Task: estimate the PBE result for AuLi7O4 [R-3m] (at 8 GPa).
Answer: ΔV/V -11.38 %

Q: What does r2SCAN give for Hf₃Nb₃Al₂C₄ [No. 156] (external pressure of 2 GPa)?
A: The ΔV/V is -1.046 %.

Task: estimate the PBEsol result for TlAlAs₂ [No. 123] (external pressure of 3 GPa).
Answer: ΔV/V -5.412 %

Q: What does PBE give for ZnIn₂SnO₆ [No. 187] (external pressure of 3 GPa)?
A: The ΔV/V is -2.074 %.

Task: estimate the PBE+D3(BJ) result for WSSe [No. 187] (external pressure of 3 GPa).
Answer: ΔV/V -4.594 %

Q: What does PBE give for BaSrHf₂O₆ [No. 123] (external pressure of 7.5 GPa)?
A: The ΔV/V is -4.233 %.

Task: estimate the r2SCAN+rVV10 result for GaAl₂B₃N₆ [No. 156] (external pressure of 2 GPa).
Answer: ΔV/V -1.188 %

Task: estimate the PBE result for Na₃TaNb₂O₉ [No. 164] (external pressure of 15 GPa).
Answer: ΔV/V -6.697 %